Calculated properties

Ga1 P1, interstitial Zn (Zn_{i}) diffusion, path: the lowest for long-range travel, charge +2 / HSE (remark: not checked against measurements) / lowest principal value of the saddle's elastic dipole less the ground state's orientation average (positive if it expands the crystal): -1.8 eV / middle principal value of the saddle's elastic dipole less the ground state's orientation average (positive if it expands the crystal): 0.9 eV / highest principal value of the saddle's elastic dipole less the ground state's orientation average (positive if it expands the crystal): 0.9 eV